Calculated properties

SmBi (Fm-3m); phonons alone in PBEsol, at 300 K; electron mean free path at 300 K 26.6 nm
LaAgTi2O6 (Cmmm), gap: own, wavelength: 589, thickness: 500; r2SCAN with independent particles and r2SCANh's gap; spread of the absorption onset energy E_onset between polarisations 0.44 eV; α(589 nm) 0.00 per μm; maximum theoretical power conversion efficiency (PCE) of a solar absorber layer 500 nm thick 2.4 %; ε_∞ (IPA) 5.70; Abbe no. 16.4
Sc6Fe16Ga7Ge (Fm-3m); r2SCAN; atomic volume 14.8 Å3/atom
GeSi2O6 (P43212); r2SCAN; incompressibility 18 GPa
CuAu3Ga2Al2Te8 (P-4); phonons at Γ and the response to a field (r2SCAN); low-frequency dielectric constant used as input to AMSET 15.4; effective polar optical phonon energy 13 meV
K4Tl3Pd6Se12I (R3); HSE06; net magnetization 0.00 μB/atom
Hf2GaC (P6_3/mmc), spin-orbit: if heavy; the Boltzmann equation for a metal (on r2SCAN's electron-phonon coupling, with PBEsol's spin-orbit correction); phonon-limited electrical resistivity at 300 K (r2SCAN, including any spin-orbit correction) 19.63 μΩ-cm; r2SCAN electron-phonon resistivity at 300 K in the lowest-resistivity direction, including any SOC correction 14.17 μΩ-cm; resistivity along the most resistive direction divided by that along the least resistive (r²SCAN, any spin-orbit correction included) 6.03; conduction-electron mean free path at 300 K calculated with r2SCAN plus any correction for spin-orbit interaction 9.9 nm; Drude relaxation time at 300 K 14.2 fs; r2SCAN resistivity of a square wire of width 8 nm at 300 K, including any spin-orbit correction 25.0 μΩ-cm
barium nickel trioxide(001) surface (Pnma), spin polarization neglected; r2SCAN; γ_surf 0.69 J/m2
YSc2Zr2N5 (C2/m); r2SCAN; ρ 5.84 g/cm3; energy relative to competing phases 24 meV/atom; electronic DOS g(E_F) 0.21 per eV per atom
Zr3Ni2CuSn3 (P3m1); r2SCAN; net magnetization 0.00 μB/atom
MnFe6Co2(310) surface (C2/m); r2SCAN; vacuum work function 4.01 eV
K5TeSe2 (I4/m); an independent-particle absorption spectrum (r2SCAN, shifted to HSE06's gap); calculated absorption onset offset E_onset − E_g 1.27 eV; refractive-index anisotropy at 589 nm 2.218
LiCu6In3Hf2O12 (P-31m); r2SCAN; incompressibility 121 GPa
TiMo7 (P4/mmm), spin-orbit: if heavy; phonons alone in r2SCAN, at 300 K; phonon-limited electrical resistivity at 300 K (r2SCAN, including any spin-orbit correction) 6.56 μΩ-cm; conduction-electron mean free path at 300 K calculated with r2SCAN plus any correction for spin-orbit interaction 14.8 nm
MgZnAsI (R-3m); r2SCAN; G-modulus 13 GPa; Young modulus 33 GPa
1T-tantalum carbosulfide; vdW-DF-cx; ρ 9.24 g/cm3; energy relative to competing phases 17 meV/atom; electronic DOS g(E_F) 0.25 per eV per atom
Zn3Be2S5 (Cm); r2SCAN; incompressibility 85 GPa
Tm5S7 (C2/m); r2SCAN+rVV10; lowest principal plasma energy 1.01 eV; middle principal plasma frequency normalised by the highest 0.48; flat-surface solar absorptance 76 %; light transmittance τ_v of a layer of thickness 10 nm under daylight illumination 86 %; plasmonic figure of merit −ε′/ε″ at 1064 nm 0.00; R(1064 nm) 30 %
PbCdSiS4 (Pnma); r2SCAN+rVV10; ρ 4.68 g/cm3; energy relative to competing phases 13 meV/atom; E_coh 3.84 eV atom⁻¹
TiGeO4(101) surface (I-4m2); r2SCAN; γ_surf 0.90 J/m2
SiB2C4SOClF27(100) surface (P1); r2SCAN+D4; γ_surf 0.06 J/m2
Li2V3Se4 (P-3m1); r2SCAN; net magnetization 0.00 μB/atom
Rb2Er(SeO3)F3 (R3m); r2SCAN+rVV10; incompressibility 47 GPa
HfBeGe (P-6m2); r2SCAN; 300 K resistivity of 8-nm-wide square nanowires calculated with the r²SCAN functional 75.8 μΩ-cm